Computed values

When an O atom (bonded to 1 In, 2 Ga and 1 Zn; to 1 In and 2 Ga without the defect; 3.40 Å from the defect) at an O vacancy holding one H (charge +1; as H on metal; the missing O was bonded to 1 Ga and 2 Zn; nearest metals Zn at 2.1 Å, Ga at 2.2 Å, Zn at 2.5 Å, Zn at 3.3 Å and Ga at 3.8 Å) in amorphous InGaZnO4 of low density (5.53 g/cm³) is calculated with HSE06 on r2SCAN geometries (remark: such values missed their lab check; a learned potential made the glass; includes a lasting rearrangement of the glass), the C_Q(¹⁷O) is -2.62 MHz.